Simulation summary

formula; symmetry; case; functional; remark; result
2H-tungsten diselenide; P63/mmc, #194; point defect Ag(W); DD-RSH-CAM; -; "highest stable charge 1 e; lowest stable charge -2 e"
bare Ru(0001); -; "C atom (bonded to H, 2 C and Ru; one of 5 alike) of intact adsorbed RuCpEt(CO)2, coverage 0.99 per nm²"; r2SCAN on r2SCAN+rVV10 geometries; at best metastable, as a reacted form is lower; "Bader charge of C (ground state) -0.08 e; Bader charge of C (with the core hole, counting its charge) -1.26 e; adsorbate's gain of Bader electrons with the core hole (which overstates the charge transfer) 0.75; range of the initial-state C 1s shifts over the like atoms (highest less lowest) 0.24 eV"
hexagonal molybdenum phosphide (MoP); P-6m2, #187; -; r2SCAN; not checked against measurements; "electron-phonon coupling constant λ 0.280; transport electron-phonon coupling constant λ_tr (along a) 0.325; transport electron-phonon coupling constant λ_tr (along c) 0.354; logarithmic average phonon energy ω_log 28.8 meV"
O-vacancy defect in an a-In-Zn-O film composition of In:Zn = 1:3 (atomic); -; Fermi level at the conduction band minimum, against ½O2; HSE06; "a learned potential made the glass; not checked against measurements; some of its traps are shallow in r2SCAN, and may ionise in a larger cell"; standard deviation over sites of the formation energy (charge 0) 0.34 eV
amorphous oxide with a metal composition of In:Ga:Zn = 1:2:1; -; "O atom (bonded to 2 In, 1 Ga and 1 Zn; 3.20 Å from the defect) at an O vacancy holding one H (charge -1; as H on metal; the missing O was bonded to 2 In and 1 Ga; nearest metals Ga at 1.6 Å, In at 1.9 Å, In at 2.3 Å, In at 3.2 Å and Zn at 3.3 Å)"; HSE06 on r2SCAN geometries; "such values missed their lab check; a learned potential made the glass; metals trap two of the electrons, and in HSE06 such forms are almost never as stable as charge +1"; quadrupole coupling C_Q of ¹⁷O 3.55 MHz
amorphous HfO2 with 6.7 OH per nm²; -; reaction GeH4 → GeH3* + H* (with the H going to the surface's O), 1.19 nm² cell; r2SCAN+rVV10; "one patch of a glass that a learned potential made; other bonds change too"; "length of the new H-O bond in the product 1.00 Å; length of the new Ge-Hf bond in the product 3.01 Å"
gaseous Se(OH); -; name: hydroxoselenium; B2GP-PLYP-D3(BJ)//ωB97X-D3(BJ); not checked against measurements; "vertical ionization energy 9.20 eV; adiabatic ionization energy 9.08 eV; vertical electron affinity 1.50 eV; adiabatic electron affinity 1.70 eV; anion vertical detachment energy 1.81 eV"
gas-phase ion-pair formation e⁻ + Se(iPr)Cl → SeCl⁻ + iPr⁺ + e⁻; -; -; r2SCAN-D4//ωB97X-D3(BJ); not checked against measurements; thermochemical threshold energy at 0 K 7.41 eV